gallium(III) nitride, Na atom occupying a Ga lattice site, charge +1, spin 3/2, about C3v symmetry, nucleus: Ga with 4 N at 1.94 to 2.01 Å, 4.95 Å from the atom with the most spin by PBEsol on HSE06 geometries (remark: the isotropic part lacks core polarization) => Fermi contact term for ⁶⁹Ga -4.34 MHz, ⁶⁹Ga anisotropic hyperfine parameter b (A∥ = a + 2b) -0.13 MHz
beta-Ga2O3 [C2/m], Al on Ga's site next to interstitial O, charge -1, spin 1/2, on the Ga site with 6 O at a mean 2.00 Å, about C1 symmetry, nucleus: Ga with 5 O at 1.87 to 2.00 Å, 2.0 Å from the atom with the most spin by DD-PBE0 on HSE06 geometries (remark: this charge is never the stable one; the isotropic part lacks core polarization) => Fermi contact term for ⁶⁹Ga -80.5 MHz, ⁶⁹Ga anisotropic hyperfine parameter b (A∥ = a + 2b) -1.45 MHz